Computed values

adsorbate-free Co (0001) facet, surface Co atom (bonded to 9 Co, and to O of the adsorbate; 0.1 Å above the adsorbate-free surface's top heavy atom; one of 2 alike) beside intact adsorbed MeCHO, θ = 1.19 nm⁻² by RPBE ΔSCF on r2SCAN+rVV10 geometries (remark: its calibration, in a metal, may not carry over; about the mean of a spin-split line) => binding energy Eb of the cobalt 2p3/2 level with respect to the Fermi energy after calibration to one experimental line 778.15 eV